Calculated properties

Crystal  Space group  System  Functional  Remark  Result
diamond cubic Si  Fd-3m  Sn on Si's site next to Te on Si's site, charge 0, atom: Sn with 3 Si at 2.51 to 2.52 Å and 1 Te at 2.85 Å, part of the defect  PBEsol ΔSCF on r²SCAN geometries  such values missed their lab check, which had only other elements; one k-point can split like atoms by about 0.3 eV; less sure, as charge may have moved towards the hole  Sn 3d core-level binding energy shift relative to substitutional Sn on the Si site in charge state 0 0.29 eV
GaAs  -  H interstitial defect paired with Sn replacing Ga, charge 0, atom: Sn with 1 H at 1.83 Å and 4 As at 2.59 to 2.83 Å, part of the defect  PBEsol ΔSCF on r²SCAN geometries  such values missed their lab check, which had only other elements; one k-point can split like atoms by about 0.3 eV  Sn 3d core-level binding energy shift relative to substitutional Sn on the Ga site in charge state +1 -0.68 eV